Computed values

* α-cristobalite SiO2(101) with a single-silanol density of 4.9 nm⁻², band of the O-H stretch of weakly hydrogen-bonded OH bonded to B (one mode per cell) at the reacting site before the step B-O-H* + Hf(NMe2)4 → B-O-Hf(NMe2)3* + HNMe2 (earlier: BCl3 binds at O-H and loses Cl as HCl, then H2O replaces the grafted group's Cl with OH, releasing HCl (twice)), 1.6 nm² surface cell: r2SCAN+rVV10 (remark: not checked against measurements) infrared intensity per cell for polarization perpendicular to the surface 33 km/mol